With PET-OMat-S (machine-learned potential), we obtain for IrPtAg2 in No. 25 a mixing energy relative to IrAg and PtAg in the P-6m2 structure of 22.43 meV/atom.